Simulation summary

According to DFT-PBEsol, a Hf-on-Mo substitution in A15 trimolybdenum silicide (4.17% Hf) has an electronic density of states near the Fermi level (within about 0.4 eV) of 0.472 states/eV per atom.

According to hybrid DFT (HSE06), BaCaTa₂O₆ (P4/mmm, No. 123) has an electronic density of states near the Fermi level (within about 0.4 eV) of 0.212 states/eV per atom.

According to r2SCAN+SOC, LaPtPdAl₂ (P4/nmm, No. 129) has an electronic density of states near the Fermi level (within about 0.4 eV) of 0.630 states/eV per atom.

At the r2SCAN+D3(BJ) level, a Hg-on-Zn substitution in CaZnIn₅ (P4/mmm, No. 123) (1 in 4) shows an electronic density of states near the Fermi level (within about 0.4 eV) of 0.380 states/eV per atom.

According to DFT (r2SCAN), an In-on-Pd substitution in Ti₃PdAl₂ (Cmmm, No. 65) (1 in 6) has an electronic density of states near the Fermi level (within about 0.4 eV) of 0.928 states/eV per atom.

At the AM05 level, a Pt-on-Ir substitution in Ti₄IrAu (P4/mmm, No. 123) (1 in 4) shows an electronic density of states near the Fermi level (within about 0.4 eV) of 0.681 states/eV per atom.

At the DFT (r2SCAN) level, a neutral Mg-site vacancy in CaMg₂La (Fm3̄m, No. 225) (32-atom cell) shows an electronic density of states near the Fermi level (within about 0.4 eV) of 0.854 states/eV per atom.

According to DFT (r2SCAN), TiPd (P4/mmm) has an electronic density of states near the Fermi level (within about 0.4 eV) of 1.129 states/eV per atom.